Simulation summary

crystal & symmetry & theory & remark & result \\
\hline
GaMoO₃ & C2/c & r2SCAN+U & - & maximum on-site magnetic moment 1.76 μ_B; Js 0.00 T \\
SrV2O4 & Pmmn & r²SCAN & - & maximum on-site magnetic moment 1.41 μ_B; Js 0.00 T; energy of the lowest non-ferromagnetic order relative to the ferromagnetic state -57 meV per magnetic atom \\
Fe2CoNi3 & P4/mmm & r²SCAN & - & maximum on-site magnetic moment 3.10 μ_B; Js 1.70 T; magnitude of the spin polarisation of the Fermi-level density of states 60 %; energy of the lowest non-ferromagnetic order relative to the ferromagnetic state 18.2 meV per magnetic atom \\
Ag₁₂RuO₄(PO₄)₃ & F23 & r²SCAN & the magnetic order is undecided & maximum on-site magnetic moment 0.48 μ_B; Js 0.03 T; energy of the lowest non-ferromagnetic order relative to the ferromagnetic state 2 meV per magnetic atom \\
Ni₆ScO₈ & Fm3̄m & r²SCAN & - & maximum on-site magnetic moment 0.16 μ_B; Js 0.07 T; magnitude of the spin polarisation of the Fermi-level density of states 100 %; energy of the lowest non-ferromagnetic order relative to the ferromagnetic state 6.2 meV per magnetic atom \\
La₅NiBi₂ & Pnma & r²SCAN & the magnetic order is undecided & maximum on-site magnetic moment 0.22 μ_B; Js 0.04 T; magnitude of the spin polarisation of the Fermi-level density of states 22 % \\
Zr₂FeAl₃ & R3̄m & r²SCAN & - & maximum on-site magnetic moment 2.60 μ_B; Js 0.19 T; magnitude of the spin polarisation of the Fermi-level density of states 23 %; energy of the lowest non-ferromagnetic order relative to the ferromagnetic state 26 meV per magnetic atom \\
K₁₆CoMo₇O₃₂ & Pm & r2SCAN+U & the magnetic order is undecided & maximum on-site magnetic moment 0.54 μ_B; Js 0.01 T; energy of the lowest non-ferromagnetic order relative to the ferromagnetic state 0.0 meV per magnetic atom \\